Calculated properties

CrP2O7 (space group P21/c) was studied in r2SCAN+U, where its magnetization equals 0.19 T and its energy of the lowest non-ferromagnetic order relative to the ferromagnetic state equals 5 meV per magnetic atom. TaAlMnO6 (space group P4_2nm, tetragonal) was studied in HSE06 hybrid DFT, where its magnetic moment equals 0.0 Bohr magnetons per atom. MoSeF7 (space group P2_1/c, monoclinic) was studied in r2SCAN+U+rVV10, where its density equals 3.89 g/cm³, its energy above the convex hull of competing phases equals 40 meV/atom and its density of states at the Fermi level equals 0.04 per eV per atom. FeCaO2 (space group P2_1/m, monoclinic) was studied in r2SCAN+U, where its largest local moment equals 3.38 μ_B, its magnetization equals 0.00 T and its energy of the lowest non-ferromagnetic order relative to the ferromagnetic state equals -16 meV per magnetic atom. Within r2SCAN+U, Li2CuO2 (space group C2/m) is found to have a shear modulus of elasticity of 57 GPa and a modulus of elasticity in tension of 143 GPa. Within r2SCAN meta-GGA, Zn2Ga3Ge5 (space group P-1) is found to have a density of 5.88 g/cm³, an energy above the convex hull of competing phases of 53 meV/atom, an E_coh of 3.03 eV per atom and a density of states at the Fermi level of 0.19 per eV per atom. Sn2CuO3 (space group P2_1/m, monoclinic) was studied in r2SCAN+rVV10, where its density equals 6.87 g/cm³, its energy above the convex hull of competing phases equals 77 meV/atom, its E_coh equals 4.66 eV per atom and its density of states at the Fermi level equals 0.08 per eV per atom. Within r2SCAN meta-GGA, V3In2Sn5 (space group P6/mmm) is found to have an atomic volume of 27 A^3/atom. Within r2SCAN+rVV10, MoTaSe4 (space group Pmmn, orthorhombic) is found to have a density of 7.63 g/cm³ and an E_coh of 5.03 eV per atom. BaTe3 (space group P-42_1m, tetragonal) was studied in r2SCAN meta-GGA, where its formation energy equals -1.1 eV per atom. Within r2SCAN meta-GGA, the (0001) CaB2O4 surface (space group P6_3, hexagonal) is found to have a surface energy γ of 1.2 J m-2. RuSiO4 (space group I41md) was studied in r2SCAN meta-GGA, where its atomic volume equals 9 A^3/atom.